| Crystal | Symmetry | Functional | Mean atomic volume [Å3/atom] |
|---|---|---|---|
| monoclinic Sb₂Ti₄O₁₁ | C2/m | MACE-MPA-0 (machine-learned potential) | 12.6 |